At the DFT-r2SCAN level, BaAl₂ZrO₆ [#14] (at 10 GPa) shows a maximum first-shell bond length around zirconium of 2.240 angstrom and a relative volume change of -6.765 %.